Simulation summary

DFT (r2SCAN) gives interstitial N (N_{i}) in rhombohedral MgOSc2 (R-3m) (remark: with one O atom pushed out of its site, with the framework broken) a binding energy of an extra nitrogen atom to the host lattice of 3.62 eV.
DFT (r2SCAN) gives interstitial N (N_{i}) in AlCMo2 MAX phase a binding energy of an extra nitrogen atom to the host lattice of 1.18 eV, a V(host + one N atom) − V(host) of 4.6 Å3 and a total magnetic moment of the cell with one extra N atom relative to the pristine cell of 0.00 μB.
DFT (r2SCAN) predicts that interstitial N (N_{i}) in orthorhombic trinickel boride (Pnma) has a binding energy of an extra nitrogen atom to the host lattice of -1.03 eV, a V(host + one N atom) − V(host) of 7.5 Å3 and a total magnetic moment of the cell with one extra N atom relative to the pristine cell of 0.00 μB.
DFT (r2SCAN) gives interstitial N in Co7NiSi16 (Fm-3m) a binding energy of an extra nitrogen atom to the host lattice of -1.48 eV, a V(host + one N atom) − V(host) of 10.5 Å3 and a total magnetic moment of the cell with one extra N atom relative to the pristine cell of 0.00 μB.
DFT (r2SCAN) predicts that interstitial N (N_{i}) in orthorhombic Ni7Pt3 (Pmm2) has a binding energy of an extra nitrogen atom to the host lattice of -0.58 eV, a V(host + one N atom) − V(host) of 6.0 Å3 and a total magnetic moment of the cell with one extra N atom relative to the pristine cell of -2.16 μB.
DFT (r2SCAN) gives a N interstitial (N_{i}) in hexagonal Hf5NSi3 (P63/mcm) a binding energy of an extra nitrogen atom to the host lattice of 0.63 eV, a V(host + one N atom) − V(host) of 5.9 Å3 and a total magnetic moment of the cell with one extra N atom relative to the pristine cell of 0.00 μB.
DFT (r2SCAN) gives interstitial N in LaCuGa2 (Cmcm) a binding energy of an extra nitrogen atom to the host lattice of 1.04 eV, a V(host + one N atom) − V(host) of 2.0 Å3 and a total magnetic moment of the cell with one extra N atom relative to the pristine cell of 0.00 μB.
DFT (r2SCAN) gives interstitial N (N_{i}) in tetragonal SbSi2Ti5 (I4/mcm) a binding energy of an extra nitrogen atom to the host lattice of 2.87 eV, a V(host + one N atom) − V(host) of 4.4 Å3 and a total magnetic moment of the cell with one extra N atom relative to the pristine cell of 0.00 μB.
DFT (r2SCAN) gives interstitial N (N_{i}) in rhombohedral Mg4NaP3 (R-3m) a binding energy of an extra nitrogen atom to the host lattice of -0.78 eV, a V(host + one N atom) − V(host) of 6.6 Å3 and a total magnetic moment of the cell with one extra N atom relative to the pristine cell of 1 μB.
DFT (r2SCAN) gives interstitial N in Ba4HfO6 (R-3c) (remark: with one O atom pushed out of its site) a binding energy of an extra nitrogen atom to the host lattice of -2.90 eV and a V(host + one N atom) − V(host) of 12.1 Å3.
r2SCAN+rVV10 gives interstitial N (N_{i}) in tetragonal Pb3SnTe4 (P4/mmm) a binding energy of an extra nitrogen atom to the host lattice of -2.16 eV, a V(host + one N atom) − V(host) of 15.3 Å3 and a total magnetic moment of the cell with one extra N atom relative to the pristine cell of 0.00 μB.
DFT (r2SCAN) predicts that interstitial N (N_{i}) in orthorhombic InPt5 (Cmmm) has a binding energy of an extra nitrogen atom to the host lattice of -2.01 eV, a V(host + one N atom) − V(host) of 11.7 Å3 and a total magnetic moment of the cell with one extra N atom relative to the pristine cell of 0.00 μB.
DFT (r2SCAN) gives interstitial N (N_{i}) in monoclinic C5Ta2Ti4 (C2/m) a binding energy of an extra nitrogen atom to the host lattice of 2.79 eV, a V(host + one N atom) − V(host) of -2.0 Å3 and a total magnetic moment of the cell with one extra N atom relative to the pristine cell of 0.00 μB.
DFT (r2SCAN) predicts that a N interstitial (N_{i}) in cubic Hf3N4Sc (Pm-3m) (remark: sensitive to the k-mesh) has a binding energy of an extra nitrogen atom to the host lattice of -2.70 eV.
DFT (r2SCAN) predicts that interstitial N (N_{i}) in Mn5Si3-type Si3Zr5 has a binding energy of an extra nitrogen atom to the host lattice of 3.84 eV, a V(host + one N atom) − V(host) of -3.8 Å3 and a total magnetic moment of the cell with one extra N atom relative to the pristine cell of 0.00 μB.
DFT (r2SCAN) predicts that interstitial N in Hf3Ge (P42/n) has a binding energy of an extra nitrogen atom to the host lattice of 2.65 eV, a V(host + one N atom) − V(host) of 5.1 Å3 and a total magnetic moment of the cell with one extra N atom relative to the pristine cell of 0.00 μB.
revTPSS predicts that interstitial N (N_{i}) in tetragonal Cu2Ti3 (I4/mmm) has a binding energy of an extra nitrogen atom to the host lattice of 3.82 eV, a V(host + one N atom) − V(host) of 5.5 Å3 and a total magnetic moment of the cell with one extra N atom relative to the pristine cell of 0.00 μB.
DFT (r2SCAN) predicts that interstitial N in Pd2Si (P-62m) (remark: with the framework broken) has a binding energy of an extra nitrogen atom to the host lattice of -1.73 eV.
DFT (r2SCAN) gives interstitial N (N_{i}) in orthorhombic La2O4Zn (Pnma) (remark: with one O atom pushed out of its site) a binding energy of an extra nitrogen atom to the host lattice of -2.80 eV and a V(host + one N atom) − V(host) of 1.1 Å3.
DFT (r2SCAN) gives interstitial N (N_{i}) in monoclinic CNbTi3 (C2/m) a binding energy of an extra nitrogen atom to the host lattice of 4.10 eV, a V(host + one N atom) − V(host) of 2.5 Å3 and a total magnetic moment of the cell with one extra N atom relative to the pristine cell of 0.00 μB.
DFT (r2SCAN) gives interstitial N in Ti3GaC2 (P63/mmc) a binding energy of an extra nitrogen atom to the host lattice of 0.34 eV, a V(host + one N atom) − V(host) of 2.8 Å3 and a total magnetic moment of the cell with one extra N atom relative to the pristine cell of 0.00 μB.
DFT (r2SCAN) predicts that a N interstitial (N_{i}) in monoclinic ordered Hf1.5Zr0.5N (C2/m) has a binding energy of an extra nitrogen atom to the host lattice of 3.76 eV, a V(host + one N atom) − V(host) of -1.3 Å3 and a total magnetic moment of the cell with one extra N atom relative to the pristine cell of 0.00 μB.
revTPSS predicts that interstitial N (N_{i}) in tetragonal B2Nb2Ru (P4/mnc) has a binding energy of an extra nitrogen atom to the host lattice of 0.31 eV, a V(host + one N atom) − V(host) of 6.0 Å3 and a total magnetic moment of the cell with one extra N atom relative to the pristine cell of 0.00 μB.
DFT (r2SCAN) predicts that interstitial N (N_{i}) in monoclinic Ba2Pd9Sb3 (C2/c) has a binding energy of an extra nitrogen atom to the host lattice of -1.69 eV, a V(host + one N atom) − V(host) of 21.8 Å3 and a total magnetic moment of the cell with one extra N atom relative to the pristine cell of 0.00 μB.
DFT (r2SCAN) predicts that interstitial N (N_{i}) in hexagonal Mg15Th (P-6m2) has a binding energy of an extra nitrogen atom to the host lattice of 1.99 eV, a V(host + one N atom) − V(host) of 6.2 Å3 and a total magnetic moment of the cell with one extra N atom relative to the pristine cell of 0.00 μB.
DFT (r2SCAN) gives interstitial N (N_{i}) in cubic TaW (Fd-3m) (remark: sensitive to the k-mesh) a binding energy of an extra nitrogen atom to the host lattice of 1.34 eV.
DFT (r2SCAN) predicts that interstitial N in Ta5Ga2Si (I4/mcm) has a binding energy of an extra nitrogen atom to the host lattice of 0.79 eV and a V(host + one N atom) − V(host) of 9.8 Å3.
r2SCAN+rVV10 predicts that interstitial N (N_{i}) in trigonal ordered CdTe0.2Se0.8 (P3m1) has a binding energy of an extra nitrogen atom to the host lattice of -3.29 eV, a V(host + one N atom) − V(host) of -7.2 Å3 and a total magnetic moment of the cell with one extra N atom relative to the pristine cell of 1 μB.
DFT (r2SCAN) predicts that interstitial N in Ti3Pt7 (C2/m) has a binding energy of an extra nitrogen atom to the host lattice of -0.30 eV, a V(host + one N atom) − V(host) of 7.9 Å3 and a total magnetic moment of the cell with one extra N atom relative to the pristine cell of 0.00 μB.
DFT (r2SCAN) gives interstitial N (N_{i}) in monoclinic C5Ti5V (C2/m) a binding energy of an extra nitrogen atom to the host lattice of 4.25 eV, a V(host + one N atom) − V(host) of -0.3 Å3 and a total magnetic moment of the cell with one extra N atom relative to the pristine cell of 0.00 μB.
r2SCAN+rVV10 gives interstitial N (N_{i}) in tetragonal Bi2SrZn (I4/mmm) a binding energy of an extra nitrogen atom to the host lattice of -1.08 eV, a V(host + one N atom) − V(host) of 23.0 Å3 and a total magnetic moment of the cell with one extra N atom relative to the pristine cell of 0.00 μB.
DFT (r2SCAN) gives interstitial N (N_{i}) in monoclinic C7Y4 (P21/c) a binding energy of an extra nitrogen atom to the host lattice of 1.01 eV, a V(host + one N atom) − V(host) of 5.5 Å3 and a total magnetic moment of the cell with one extra N atom relative to the pristine cell of 0.00 μB.